Computed values

Q: What does r2SCAN give for diffusion of the pair of substitutional Cl and a vacancy on N sites along the (11-21) twin boundary in WC-type TaN (remark: not checked against measurements; not relaxed in its magnetic state)?
A: The segregation energy from the same defect in bulk TaN (negative if bound) is -4.10 eV.